Calculated properties

Crystal & Symmetry & Case & experimental value & Theory & Remark & Surface energy [J/m2] \\
\hline
In2AlSb3 & P3m1 & (11-20) surface, 9.1 Å film & - & SCAN & doubtful: it includes the strain energy of another functional's geometry & 0.48 \\
ordered HgSe$_{0.5}$Te$_{0.5}$ & Pmc2$_{1}$, no. 26 & (110) facet, 7.8-Å-thick slab & - & DFT-LDA & doubtful: it includes the strain energy of another functional's geometry & 0.21 \\
WC-type molybdenum phosphide & - & (11$\bar{2}$0) facet, 6.5-Å-thick slab & - & GGA-PBE & - & 2.32 \\
half-Heusler NiScSb & F$\bar{4}$3m, no. 216 & (110) facet, 6.4-Å-thick slab & - & GGA-PBE & doubtful: it includes the strain energy of another functional's geometry & 1.37 \\
hieratite (potassium hexafluorosilicate) & - & (110) facet, 11.5-Å-thick slab & - & GGA-PBE & doubtful: it includes the strain energy of another functional's geometry & 0.34 \\
CuTi & P$\bar{6}$m2, no. 187 & (11$\bar{2}$0) facet, 7.9-Å-thick slab & - & GGA-PBEsol & - & 1.75 \\
copper (Cu) & Fm$\bar{3}$m, no. 225 & (111) facet, 4.2-Å-thick slab & Cu (Fm-3m): mean surface energy 1.67 J/m² (near melting point) & SevenNet-0 (machine-learned potential) & - & 1.29 \\
cubic aluminum nitride & F$\bar{4}$3m, no. 216 & (110) facet, 9.3-Å-thick slab & - & r²SCAN & doubtful: it includes the strain energy of another functional's geometry & 2.53 \\
Ni3Sn-type Rh$_{3}$Mo & - & (0001) facet, 4.4-Å-thick slab & - & GGA-PBE & - & 2.21 \\
AlYN$_{2}$ & P3m1, no. 156 & (11$\bar{2}$0) facet, 8.6-Å-thick slab & - & PET-MAD-S 1.6+D3(BJ) (machine-learned potential) & - & 1.10 \\
ordered In$_{0.5}$Ga$_{0.5}$N & I$\bar{4}$2d, no. 122 & (110) facet, 5.1-Å-thick slab & - & RPBE & doubtful: it includes the strain energy of another functional's geometry & 1.37 \\
ordered PbS$_{0.8}$Te$_{0.2}$ & R$\bar{3}$m, no. 166 & (11$\bar{2}$0) facet, 6.5-Å-thick slab & - & GGA-PBE & - & 0.48 \\
RuMnP$_{2}$ & Pmn2$_{1}$, no. 31 & (100) facet, 4.4-Å-thick slab & - & MACE-MPA-0 (machine-learned potential) & - & 1.55 \\
ordered In$_{0.5}$Al$_{0.5}$N & R3m, no. 160 & (11$\bar{2}$0) facet, 9.9-Å-thick slab & - & DFT-LDA & doubtful: it includes the strain energy of another functional's geometry & 1.68 \\
monoclinic AlGaO$_{3}$ & - & (100) facet, 17.7-Å-thick slab & - & GGA-PBEsol & doubtful: it includes the strain energy of another functional's geometry & 0.98 \\
SnGa$_{4}$Ba & P3m1, no. 156 & (11$\bar{2}$0) facet, 9.5-Å-thick slab & - & PET-OMat-S (machine-learned potential) & - & 0.39 \\
silver subfluoride (Ag$_{2}$F) & P$\bar{3}$m1, no. 164 & (10$\bar{1}$0) facet, 12.5-Å-thick slab & - & GGA-PBEsol & doubtful: it includes the strain energy of another functional's geometry & 0.72 \\
MoTa$_{6}$ & C2/m, no. 12 & (001) facet, 7.2-Å-thick slab & - & PET-OMat-S (machine-learned potential) & - & 2.70 \\
Re & P63/mmc & (0001) surface, 11.2 Å film & - & r²SCAN & doubtful: it includes the strain energy of another functional's geometry & 2.87 \\
NbScC$_{2}$ & R$\bar{3}$m, no. 166 & (11$\bar{2}$0) facet, 9.6-Å-thick slab & - & PET-OMat-S (machine-learned potential) & - & 2.67 \\
IrGe & Pnma, no. 62 & (010) facet, 3.6-Å-thick slab & - & GGA-PBEsol & - & 1.38 \\
hexagonal lanthanum chloride & P6$_{3}$/m, no. 176 & (0001) facet, 6.6-Å-thick slab & - & r²SCAN & - & 0.45 \\
BaSrZr2O6 & I-42m & (100) surface, 8.8 Å film & - & MACE-MPA-0+D3(BJ) (machine-learned potential) & - & 1.35 \\
ordered PdGe$_{0.5}$Si$_{0.5}$ & Pmc2$_{1}$, no. 26 & (010) facet, 18.8-Å-thick slab & - & r²SCAN & - & 1.62 \\
beta-AgMgSb & P4/nmm & (100) surface, 11.1 Å film & - & MACE-MPA-0 (machine-learned potential) & - & 0.48 \\
PtPb4 & P4/nbm & (101) surface, 4.4 Å film & - & GGA-PBE & doubtful: it includes the strain energy of another functional's geometry & 0.35 \\
Cu2As & P4/nmm & (100) surface, 3.8 Å film & - & GGA-PBEsol & - & 0.89 \\
RuB2 & Pmmn & (100) surface, 5.7 Å film & - & PET-OMAD-S (machine-learned potential) & - & 2.76 \\
ordered AlIn$_{0.5}$Ga$_{0.5}$O$_{3}$ & P$\bar{3}$m1, no. 164 & (10$\bar{1}$0) facet, 8.2-Å-thick slab & - & revPBE & doubtful: it includes the strain energy of another functional's geometry & 0.87 \\
YNbO4 & P2/c & (001) surface, 5.3 Å film & - & SevenNet-l3i5 (machine-learned potential) & - & 0.73 \\
AlB2-type yttrium disilicide & - & (11$\bar{2}$0) facet, 6.1-Å-thick slab & - & PET-MAD-S 1.6 (machine-learned potential) & - & 0.75 \\
NiTiGe$_{2}$ & Pmn2$_{1}$, no. 31 & (100) facet, 3.9-Å-thick slab & - & GGA-PBE & doubtful: it includes the strain energy of another functional's geometry & 1.00 \\